DFT results

Compound & Symmetry & Functional & Bulk modulus K [GPa] \\
\hline
Si2SnGe & P-4m2 & DFT-r2SCAN & 72 \\
SnPb3Se4 & No. 221 & DFT-PBEsol & 55 \\